Computed values

When tetragonal FeInO4 in I41md, tetragonal (on the lattice of FeAlO4) is calculated with HSE06, the theoretical min. direct gap is 2.036 eV and the largest atomic spin magnetic moment is 2.307 μ_B.

We ran HSE06 on B7NP6 in I-4m2 (+3% biaxial strain in the (001) plane) and found that its theoretical min. direct gap is 1.258 eV.